Simulation summary

| Crystal | Space group | Method | Volume [Å³ per atom] |
|---|---|---|---|
| CaMg2NpO6 | R3 | r2SCAN | 12 |
| La2Th5O13 | R3m | r2SCAN | 16 |